When Zn substituting for Mg (next to 1 S and 3 Te) in Mg3S2Te (space group P3m1) (1 in 12) is calculated with r2SCAN meta-GGA, the substitution energy E_sub is 0.92 eV. We ran DFT (PBEsol) on the point defect Al_Sn in SnSi₅C₆ (space group P3m1) (1 in 4) (remark: doubtful) and found that its substitution energy E_sub is -2.17 eV.